Calculated properties

an InTi3(110) slab in Fm-3m, no. 225 (9.3 Å thick film) was studied in PBEsol (remark: doubtful: the cells may differ in a second way, such as a distortion that only some of them made, so their differences needn't come from the stated change), where its work function equals 3.87 eV.

a BCrW(100) slab in Immm, no. 71 (9.1 Å thick film) was studied in BLYP, where its work function equals 3.87 eV.

Within HSE03, the (110) surface of Y4ScAg5 in P4/mmm (7.4 Å film) is found to have a work function of 3.26 eV.

Within PBEsol, a MoTa7(11-20) slab in R-3m, no. 166 (6.9 Å thick film) is found to have a work function of 4.83 eV.

Within r2SCAN, a slab cut parallel to the (100) plane of Ni3Rh (~8 Å thick ({0001} of the parent hexagonal lattice)) is found to have a work function of 5.02 eV.

an Al2MnTi(110) slab in P4/mmm, no. 123 (3.9 Å thick film) was studied in r2SCAN, where its work function equals 4.17 eV.

a Mg3Ru(100) slab in I4/mmm, no. 139 (6.1 Å thick film) was studied in PBEsol (remark: doubtful: the cell's symmetry or starting geometry may have kept it from a lower structure), where its work function equals 3.81 eV.

Within PBEsol, a CoFeGe2Sc(100) slab in I-4m2, no. 119 (3.9 Å thick film) is found to have a work function of 4.37 eV.